DFT (r2SCAN) gives LaYCo6Ni4 (P6/mmm, #191) a density ρ of 8.06 g cm⁻³, a formation energy ΔEcp relative to the most competing phases of 79 meV/atom, a cohesive energy per atom of 4.67 eV per atom and a Fermi-level density of states of 0.97 per eV per atom.
r2SCAN+rVV10 gives CrSbTe3 (Pnma, #62) a density ρ of 6.32 g cm⁻³ and a cohesive energy per atom of 3.10 eV per atom.
DFT (r2SCAN) predicts that Mg2ZrCl2F6 (C2/m, #12) has a density ρ of 2.67 g cm⁻³, a formation energy ΔEcp relative to the most competing phases of 58 meV/atom and a cohesive energy per atom of 4.98 eV per atom.
DFT (r2SCAN) predicts that Ca2W2Si2C (I4/mmm, #139) has a density ρ of 6.57 g cm⁻³, a formation energy ΔEcp relative to the most competing phases of 119 meV/atom, a cohesive energy per atom of 5.57 eV per atom and a Fermi-level density of states of 0.34 per eV per atom.
DFT (r2SCAN) gives Ba3SrTa2O9 (P321, #150) a density ρ of 7.19 g cm⁻³, a formation energy ΔEcp relative to the most competing phases of -33 meV/atom and a cohesive energy per atom of 6.57 eV per atom.
DFT-PBE gives LiCa3Ag2As3 (Amm2, #38) a density ρ of 4.89 g cm⁻³, a formation energy ΔEcp relative to the most competing phases of -10 meV/atom and a cohesive energy per atom of 3.26 eV per atom.
r2SCAN+rVV10 predicts that CsCu3S2 (C2/m, #12) has a density ρ of 5.60 g cm⁻³, a formation energy ΔEcp relative to the most competing phases of 17 meV/atom and a cohesive energy per atom of 3.81 eV per atom.
DFT (r2SCAN) gives PdZn3 (I4/mmm, #139) a density ρ of 9.05 g cm⁻³, a formation energy ΔEcp relative to the most competing phases of -11 meV/atom, a cohesive energy per atom of 2.51 eV per atom and a Fermi-level density of states of 0.20 per eV per atom.
DFT (r2SCAN) gives B2 MnNi a density ρ of 7.57 g cm⁻³, a cohesive energy per atom of 4.23 eV per atom and a Fermi-level density of states of 0.506 per eV per atom.
DFT (r2SCAN) predicts that LiWSe2 (P-1, #2) has a density ρ of 8.18 g cm⁻³, a formation energy ΔEcp relative to the most competing phases of 131 meV/atom and a cohesive energy per atom of 4.40 eV per atom.
DFT (r2SCAN) predicts that NaHg2TaF6 (Fm-3m, #225) has a density ρ of 6.34 g cm⁻³, a formation energy ΔEcp relative to the most competing phases of 133 meV/atom and a cohesive energy per atom of 4.17 eV per atom.
DFT-PBE predicts that YFeCo2 (R-3m, #166) has a density ρ of 7.34 g cm⁻³, a formation energy ΔEcp relative to the most competing phases of -21 meV/atom, a cohesive energy per atom of 4.96 eV per atom and a Fermi-level density of states of 0.93 per eV per atom.
DFT (r2SCAN) predicts that Gd4Pt2Au7Ga7 (P-4m2, #115) has a density ρ of 12.15 g cm⁻³, a formation energy ΔEcp relative to the most competing phases of 10 meV/atom, a cohesive energy per atom of 4.29 eV per atom and a Fermi-level density of states of 0.50 per eV per atom.
In the lab, Fe2O3 (R-3c) shows a density of 5.25 g/cm³ (288 to 293 K). r2SCAN+U gives Fe2O3 (ferric oxide) (C2/c, #15) a density ρ of 4.85 g cm⁻³ and a formation energy ΔEcp relative to the most competing phases of 39 meV/atom.
DFT (r2SCAN) predicts that LuAsS (I4/mmm, #139) has a density ρ of 7.93 g cm⁻³, a cohesive energy per atom of 5.03 eV per atom and a Fermi-level density of states of 0.082 per eV per atom.
DFT (r2SCAN) predicts that Ca2Au2In (C2/c) has a density ρ of 8.00 g cm⁻³, a cohesive energy per atom of 3.44 eV per atom and a Fermi-level density of states of 0.49 per eV per atom.
DFT (r2SCAN) predicts that La2Zn8Al9 (R-3m, #166) has a density ρ of 5.21 g cm⁻³, a cohesive energy per atom of 2.96 eV per atom and a Fermi-level density of states of 0.353 per eV per atom.
DFT-PBE predicts that Cr2WTe6 (P2_1/m, #11) has a density ρ of 6.66 g cm⁻³, a formation energy ΔEcp relative to the most competing phases of 1 meV/atom, a cohesive energy per atom of 3.61 eV per atom and a Fermi-level density of states of 0.28 per eV per atom.
When MnTe (P63/mmc) is measured, the cohesive energy is 585 kJ/mol, or 3.03 eV per atom (heats of formation). When MnTe (hexagonal, P63/mmc) is measured, the density is 6.2 g/cm³. DFT (r2SCAN) predicts that zinc-blende manganese telluride has a density ρ of 4.82 g cm⁻³, a formation energy ΔEcp relative to the most competing phases of -150 meV/atom and a cohesive energy per atom of 3.34 eV per atom.
Experiment gives CuInSe2 (I-42d) a density of 5.75 g/cm³ and a cohesive energy of 3.239 eV per atom (mass spectrometry). DFT (r2SCAN) gives chalcopyrite copper indium diselenide a density ρ of 5.68 g cm⁻³, a formation energy ΔEcp relative to the most competing phases of -45 meV/atom, a cohesive energy per atom of 3.40 eV per atom and a Fermi-level density of states of 0.00 per eV per atom.
DFT (r2SCAN) gives PtTiS2 (R-3m, #166) a density ρ of 7.29 g cm⁻³, a formation energy ΔEcp relative to the most competing phases of 226 meV/atom, a cohesive energy per atom of 5.03 eV per atom and a Fermi-level density of states of 0.71 per eV per atom.
r2SCAN+rVV10 predicts that PdRuF6 (R-3, #148) has a density ρ of 5.27 g cm⁻³, a formation energy ΔEcp relative to the most competing phases of -45 meV/atom and a cohesive energy per atom of 3.85 eV per atom.
DFT (r2SCAN) gives LaReN3 (R-3c, #167) a density ρ of 9.96 g cm⁻³, a cohesive energy per atom of 6.11 eV per atom and a Fermi-level density of states of 0.21 per eV per atom.
As measured, As2O3 (arsenolite (cubic), Fd-3m) has a density of 3.865 g/cm³ (298 K). r2SCAN+D4 gives As2O3 (Pnn2) a density ρ of 4.78 g cm⁻³ and a formation energy ΔEcp relative to the most competing phases of 169 meV/atom.